When a surface Ga atom (bonded to 3 O, and to N of the adsorbate; 1.0 Å below the adsorbate-free surface's top heavy atom) beside the adsorbed product of the step O-H* + Ti(NMe2)4 → O-Ti(NMe2)3* + HNMe2 on amorphous InGaZnO4 with 6.9 OH per nm² (coverage 0.86 per nm²) is calculated with r²SCAN ΔSCF on r²SCAN+rVV10 geometries (remark: its lab check passed, but had no case like this; one small patch, and a learned potential made the glass; the surface is metastable, as it has a lower form; its calibration, in a metal, may not carry over; the product may have lower forms), the core-level Ga 2p3/2 binding energy (from the vacuum level of the adsorbate-free surface, calibrated to one measured line) is 1121.91 eV.
We ran HSE06 ΔSCF on r²SCAN+rVV10 geometries on a surface Ga atom (bonded to 3 N, and to Cl of the adsorbate; 0.2 Å below the adsorbate-free surface's top heavy atom) beside reacted SiMe3Cl (split into C2H6ClSi (on Ga and N) and CH3 (on Ga)) on bare, unpassivated (10-10) GaN (adsorption density 1.01 nm⁻²) (remark: its lab check passed, but had no case like this; its calibration, in a metal, may not carry over; other products may be lower) and found that its core-level Ga 2p3/2 binding energy (from the vacuum level of the adsorbate-free surface, calibrated to one measured line) is 1122.00 eV.